First-principles data

With r2SCAN meta-GGA, we obtain for ThCa2Te4 [Cmmm] a volume per atom of 37.3 Å^3/atom.